DFT results

Q: What does LDA (VWN) give for a 2D sheet of Bi2Se2SnTe2 (remark: doubtful: the gap is so narrow that the bands may be crossed or inverted)?
A: The calculated energy gap is 0.1 eV.

Q: What does PET-MAD-S 1.6 (machine-learned potential) give for Si2TaTi3Zn2 [No. 63]?
A: The average volume per atom is 15 Å³/atom.

Task: estimate the SevenNet-l3i5 (machine-learned potential) result for AlO4RbSi [No. 173].
Answer: lowest Γ-point phonon frequency excluding acoustic modes (imaginary reported as negative) 63.70 cm-1

Q: What does LDA give for LaFeS3 [Pm-3m]?
A: The density of states N(E) averaged over approximately E_F ± 0.2 eV is 0.836 states/eV per atom, the spin polarization near E_F is -72.22 % and the largest local magnetic moment (spin contribution) is 2.150 Bohr magnetons.

Task: estimate the r²SCAN result for TaSiC2 [P3m1].
Answer: density of states N(E) averaged over approximately E_F ± 0.4 eV 0.277 states/eV per atom

Q: What does GGA-PBE give for ordered Ge0.25Si0.75O2 [No. 71] ((001) biaxial strain, ε = +1.5%)?
A: The calculated smallest direct gap is 3.554 eV.

Task: estimate the PW91 result for Li8O6V [No. 148].
Answer: magnetic moment per atom 0.1 μ_B/atom

Task: estimate the PET-OMat-S (machine-learned potential) result for InAlS3 [P63/mmc].
Answer: elastic stiffness coefficient c44 42.68 GPa

When unstrained TaO2F (Pm-3m) is measured, the optical gap is 4.1 eV (powder, diffuse reflectance).
Task: estimate the HSE06@PBE result for TaO2F [P4/mmm] (+1.5% uniaxial strain along [110]).
Answer: calculated energy gap 3.4 eV

Task: estimate the GLLB-SC result for rock salt magnesium sulfide.
Answer: direction-averaged hole mass m_h (harmonic mean) 0.577 m0

Q: What does mBJ give for half-Heusler NiSbSc (remark: doubtful: the gap is so narrow that the bands may be inverted)?
A: The electron band mass is 0.86 m0.

Q: What does GGA-PBE give for ordered Sn0.25Ge0.5Si0.25 [No. 8] (ordering with Cm symmetry, 62% of pairs unlike)?
A: The average volume per atom is 26 Å³/atom.

Q: What does MACE-MPA-0 (machine-learned potential) give for InGa2AlO6 [R3] (+3% uniaxial strain along [1-100], other dimensions held)?
A: The energy difference ΔE with respect to the unstrained lattice is 9.092 meV/atom and the uniaxial stress (+ tensile, − compressive) is 9.019 GPa.

Q: What does PW91 give for Tl2LiInCl6 [P4/mmm] (remark: doubtful: it includes the strain energy of another functional's geometry)?
A: The ΔH_f is -1.2 eV per atom.

Task: estimate the LDA result for CoNbSe4 [No. 187] ((0001) biaxial strain, ε = -1.5%).
Answer: density of states N(E) averaged over approximately E_F ± 0.2 eV 0.728 states/eV per atom

Q: What does PET-OMat-S (machine-learned potential) give for Zr3In2Ga3 [P-6m2]?
A: The B_0 is 72 GPa.